Relaxed structures from a DFT study of these cases:
- a Si dangling bond (backed by three O) with added H near the interface of SiO2 on Si(001) under 1.5% biaxial compression
- a Si dangling bond (backed by three O) near the interface of SiO2 on Si(001) under 1.5% biaxial compression

They can include metastable forms and reference structures, such as a clean host or a free molecule. Learned potentials proposed many of the starting structures, and made any amorphous part.

A periodic cell (H7O69Si133, charge -1), relaxed in HSE06:
209
Lattice="10.7253 0 0 0 10.7253 0 0.5164 0.1638 30.357" pbc="T T T"
O 2.793 8.056 0.178
O 8.185 2.668 0.286
Si 4.364 4.032 0.601
Si 1.642 6.972 0.619
Si 3.907 9.173 0.635
Si 1.276 1.283 0.72
Si 7.149 1.512 0.818
Si 7.349 7.255 0.818
Si 9.022 8.958 0.791
Si 9.291 3.733 0.866
Si 2.796 5.303 1.86
Si 2.802 0.036 1.983
Si 8.202 5.434 2.038
Si 0.111 8.069 2.01
Si 5.503 8.082 1.994
Si 5.589 2.721 2.082
Si 0.046 2.571 2.21
Si 8.196 10.67 2.162
Si 4.162 6.64 3.301
Si 4.168 1.358 3.373
Si 1.484 4.017 3.36
Si 9.586 6.687 3.438
Si 1.457 9.421 3.383
Si 6.879 4.087 3.452
Si 6.747 9.41 3.472
Si 9.502 1.243 3.582
Si 2.823 8.019 4.685
Si 5.454 0.038 4.827
Si 2.821 2.689 4.752
Si 8.173 2.69 4.824
Si 0.18 5.341 4.796
Si 5.479 5.379 4.784
Si 8.167 8.036 4.759
Si 0.166 10.671 4.877
Si 1.513 6.709 6.136
Si 4.119 9.361 6.131
Si 1.495 1.348 6.168
Si 6.819 1.364 6.187
Si 4.154 4.024 6.15
Si 9.548 4.007 6.17
Si 6.835 6.71 6.157
Si 9.499 9.345 6.185
Si 5.487 2.7 7.543
Si 8.185 5.35 7.514
Si 2.83 5.37 7.531
Si 0.141 8.012 7.52
Si 5.484 8.054 7.52
Si 2.807 10.707 7.526
Si 8.173 10.728 7.535
Si 0.145 2.665 7.55
Si 4.145 1.341 8.882
Si 9.514 1.332 8.927
Si 1.493 4.014 8.9
Si 6.851 4.023 8.912
Si 4.166 6.709 8.92
Si 9.535 6.672 8.89
Si 1.458 9.37 8.9
Si 6.816 9.399 8.902
Si 8.171 8.021 10.22
Si 2.836 2.679 10.274
Si 8.172 2.679 10.305
Si 10.871 5.333 10.266
Si 5.52 5.364 10.283
Si 2.804 8.049 10.286
Si 10.857 10.704 10.286
Si 5.474 10.759 10.264
Si 1.499 1.328 11.633
Si 1.488 6.656 11.646
Si 6.869 6.704 11.648
Si 9.48 9.344 11.61
Si 4.137 9.433 11.64
Si 6.777 1.368 11.674
Si 4.188 4.016 11.657
Si 9.542 4.016 11.666
Si 5.508 8.088 12.946
Si 8.09 10.661 12.947
Si 10.9 2.659 12.999
Si 2.877 5.355 13.034
Si 8.204 5.362 13.043
Si 10.791 7.954 12.958
Si 5.482 2.724 13.123
Si 2.816 10.754 13.067
Si 9.454 1.282 14.215
Si 1.416 9.287 14.255
Si 1.552 3.976 14.382
Si 4.24 6.773 14.354
Si 6.789 9.363 14.414
Si 4.138 1.371 14.52
Si 6.87 4.096 14.483
Si 9.513 6.684 14.471
Si 10.733 10.582 15.541
Si 8.25 2.631 15.681
Si 10.938 5.309 15.73
Si 2.788 8.055 15.653
Si 5.711 5.674 15.82
Si 8.138 8.05 15.817
Si 5.492 10.723 15.832
Si 3.005 2.895 15.927
O 1.069 0.879 16.249
Si 9.958 3.596 16.939
Si 4.18 4.534 17.032
Si 1.774 6.471 17.03
Si 7.143 1.133 17.091
Si 3.927 9.487 17.069
Si 9.285 9.599 17.078
Si 0.809 1.961 17.435
O 2.326 2.551 17.43
Si 6.817 7.016 17.471
O 2.986 5.523 17.56
O 8.219 10.732 17.586
H 2.999 10.431 17.743
O 4.96 3.959 18.324
H 9.531 4.004 18.281
O 1.102 7.133 18.342
O 6.637 1.946 18.399
O 9.849 8.853 18.41
Si 5.266 8.405 18.604
O 10.965 1.157 18.706
Si 6.218 3.337 19.107
O 7.478 4.362 19.117
O 9.467 6.314 19.138
Si 10.505 7.561 19.146
Si 7.901 5.916 19.358
O 5.873 9.684 19.443
O 4.649 7.389 19.732
Si 10.761 1.261 20.324
O 5.763 3.071 20.602
O 10.946 7.998 20.624
O 9.179 1.188 20.738
O 0.685 2.639 20.742
O 4.535 0.796 20.941
O 7.65 6.227 20.937
Si 5.527 10.263 20.931
O 0.719 10.628 20.904
O 3.194 3.022 21.226
Si 4.448 7.533 21.348
Si 4.596 2.337 21.462
Si 10.808 9.305 21.571
O 6.911 10.732 21.586
O 1.465 4.884 21.734
O 2.945 7.123 21.717
O 4.797 9.066 21.738
Si 8.47 0.233 21.845
O 9.216 9.526 21.785
Si 1.692 3.231 21.92
O 5.455 6.588 22.166
Si 6.937 6.016 22.389
Si 2.256 5.949 22.614
O 6.898 4.471 22.858
O 5.164 2.436 22.978
O 0.797 9.06 22.98
O 8.64 0.842 23.32
O 1.497 2.647 23.324
O 3.456 5.199 23.391
O 7.641 6.86 23.58
Si 6.121 3.42 23.826
O 1.36 6.644 23.766
H 10.335 3.56 23.914
H 9.686 3.914 24.065
Si 0.683 8.026 24.206
O 9.878 7.728 24.554
O 7.153 2.519 24.674
Si 8.003 1.158 24.755
O 5.277 4.249 24.924
Si 3.872 5.039 24.919
Si 8.466 7.115 24.945
O 7.052 10.646 25.229
O 1.364 8.68 25.496
O 4.089 6.5 25.582
O 2.728 4.254 25.713
O 9.204 1.347 25.814
O 8.621 5.725 25.774
O 7.778 8.197 25.938
O 5.292 8.785 26.112
Si 6.774 9.421 26.239
H 2.852 10.539 26.34
O 0.757 2.61 26.513
Si 4.441 7.552 26.737
Si 2.099 9.354 26.753
Si 9.989 2.176 26.937
Si 2.037 3.486 26.914
O 9.17 3.538 27.275
Si 8.855 5.125 27.252
O 3.106 8.219 27.362
O 3.121 2.51 27.622
O 5.269 4.08 27.741
O 6.92 9.993 27.762
O 5.274 6.757 27.89
O 1.008 9.787 27.872
O 1.657 4.615 28.016
O 10.09 5.933 27.953
O 5.382 1.395 28.069
O 7.524 5.373 28.131
O 10.117 1.17 28.216
Si 4.546 2.749 28.314
Si 5.947 5.389 28.42
Si 6.125 0.178 28.829
Si 0.588 5.426 28.884
Si 10.819 10.611 28.904
O 1.357 6.629 29.643
O 9.745 9.592 29.578
O 5.054 9.992 29.637
H 7.594 7.169 29.746
O 7.14 0.845 29.885
O 4.385 3.034 29.91
O 10.695 4.426 29.983
O 5.707 5.279 30.035
H 2.334 2.434 30.143
O 0.958 0.362 30.187
